r2SCAN predicts that CsRbO2 in Imm2 has an atomic volume of 24.3 Å3/atom.